DFT results

According to DFT (r2SCAN), Ga3Ag2 (space group C2/c, monoclinic) has a spectral width of the hyperbolic regime of 0.00 eV and an average interband contribution to Im(ε) in the 800–2500 nm range of 67.
At the DFT (r2SCAN) level, Ti8Ge2C3N3 (space group P-3m1, trigonal) shows a spectral width of the hyperbolic regime of 0.00 eV and an average interband contribution to Im(ε) in the 800–2500 nm range of 42.
At the r2SCAN+rVV10 level, Bi2Au2Ca3 (space group Cmmm, orthorhombic) shows a spectral width of the hyperbolic regime of 0.46 eV and an average interband contribution to Im(ε) in the 800–2500 nm range of 11.
At the DFT (r2SCAN) level, Mg12ZnGa3 (space group P4/mmm) shows a spectral width of the hyperbolic regime of 0.00 eV and an average interband contribution to Im(ε) in the 800–2500 nm range of 49.
According to DFT (r2SCAN), Au6Ba2Ge (space group P-3m1, trigonal) has a spectral width of the hyperbolic regime of 0.00 eV and an average interband contribution to Im(ε) in the 800–2500 nm range of 33.
According to DFT (r2SCAN), ZnNi5Se (space group P4/mmm, tetragonal) has a spectral width of the hyperbolic regime of 0.00 eV and an average interband contribution to Im(ε) in the 800–2500 nm range of 77.
According to DFT (r2SCAN), Pd2HfLa (space group P4/mmm, tetragonal) has a spectral width of the hyperbolic regime of 0.00 eV and an average interband contribution to Im(ε) in the 800–2500 nm range of 28.
According to DFT (r2SCAN), Zn4Pt2Ba3 (space group C2/m, monoclinic) has a spectral width of the hyperbolic regime of 0.00 eV and an average interband contribution to Im(ε) in the 800–2500 nm range of 32.
At the DFT (r2SCAN) level, FeNi4S4 (space group I-42m, tetragonal) shows a spectral width of the hyperbolic regime of 0.00 eV and an average interband contribution to Im(ε) in the 800–2500 nm range of 20.
At the DFT (r2SCAN) level, Y2ScAg3 (space group P4/mmm) shows a spectral width of the hyperbolic regime of 0.00 eV and an average interband contribution to Im(ε) in the 800–2500 nm range of 28.
At the DFT (r2SCAN) level, Ir2MgSc3 (space group P4/mmm, tetragonal) shows a spectral width of the hyperbolic regime of 0.00 eV and an average interband contribution to Im(ε) in the 800–2500 nm range of 37.
According to DFT (r2SCAN), GaZnMg2 (space group P4/mmm, tetragonal) has a spectral width of the hyperbolic regime of 0.00 eV and an average interband contribution to Im(ε) in the 800–2500 nm range of 35.
At the DFT (r2SCAN) level, ordered CaHg0.75Cd0.25 (space group R-3m, rhombohedral) shows a spectral width of the hyperbolic regime of 0.00 eV and an average interband contribution to Im(ε) in the 800–2500 nm range of 11.
At the DFT (r2SCAN) level, Ni4Ca2GeP3 (space group P-4m2, tetragonal) shows a spectral width of the hyperbolic regime of 0.00 eV and an average interband contribution to Im(ε) in the 800–2500 nm range of 26.
At the DFT (r2SCAN) level, Pd4Sr2Ge3Sb (space group P-4m2, tetragonal) shows a spectral width of the hyperbolic regime of 0.00 eV and an average interband contribution to Im(ε) in the 800–2500 nm range of 34.
At the DFT (r2SCAN) level, In3Rh2 (space group P-3m1, trigonal) shows a spectral width of the hyperbolic regime of 0.00 eV and an average interband contribution to Im(ε) in the 800–2500 nm range of 19.